a (0001)-oriented trigonal V7HfS14 surface [P-3, trigonal] was studied in PET-MAD, on structures that it relaxed and DFT didn't (remark: on the Hf side of (0001), C next to Hf, H to S), where its MLIP activation barrier E_a for CH4 dissociation from the gas phase at MLIP-optimized geometries equals 0.92 eV, its MLIP activation barrier E_a for dissociation of adsorbed CH4 at MLIP-optimized geometries equals 1.57 eV, its transition-state energy for CH4 dissociation (MLIP energies and geometries) equals 0.92 eV and its machine-learned force field (MLFF) energy of side-by-side CH4 dissociation products at MLFF-optimized geometries equals 0.07 eV.
a (10-1)-oriented monoclinic V3ScO9 surface [C2/m, monoclinic] was studied in PET-MAD, on structures that it relaxed and DFT didn't (remark: on (10−1), nearest to O), where its MLIP activation barrier E_a for CH4 dissociation from the gas phase at MLIP-optimized geometries equals 1.34 eV, its MLIP activation barrier E_a for dissociation of adsorbed CH4 at MLIP-optimized geometries equals 1.66 eV, its transition-state energy for CH4 dissociation (MLIP energies and geometries) equals 1.34 eV and its machine-learned force field (MLFF) energy of side-by-side CH4 dissociation products at MLFF-optimized geometries equals 1.33 eV.